First-principles data

Rh(111) (clean surface), surface Rh atom (bonded to 9 Rh, and to N of the adsorbate; 0.1 Å above the adsorbate-free surface's top heavy atom; one of 3 alike) beside intact adsorbed NH, adsorbate coverage of 1.01 per nm² by r2SCAN on r2SCAN+rVV10 geometries → ground-state QTAIM charge of Rh 0.15 e, net Bader charge of the core-ionized rhodium atom, core-hole charge included 0.01 e
extra rhodium atom in H-free silicon oxycarbide glass containing 9% C, q = +3, average of the lowest-energy sites of the cells by r²SCAN (remark: the glass is a bond-switching model) → QTAIM charge of Rh 0.69 e, M$_{tot}$ 0.0 Bohr magnetons
densified glassy SiO$_2$ with a single Rh interstitial, q = -1, average of the lowest-energy sites of the cells by r²SCAN (remark: the glass is a bond-switching model) → QTAIM charge of Rh -0.54 e, M$_{tot}$ 0.0 Bohr magnetons
Rh interstitial in a-GeO$_2$, q = +2, average of the lowest-energy sites of the cells by r²SCAN (remark: a learned potential made the glass) → QTAIM charge of Rh 1.12 e, M$_{tot}$ 1 Bohr magnetons
ditantalum nitride (Ta$_2$N) (P-31m), point defect $\mathrm{Rh_{Ta}}$ by r²SCAN → q$_{Bader}$(Rh) -0.67 e, Rh site moment, m(Rh) 0 Bohr magnetons, relaxation volume 0.0 Å3, d$_{min}$(Rh-N) 2.17 Å, d$_{min}$(Rh-Ta) 2.67 Å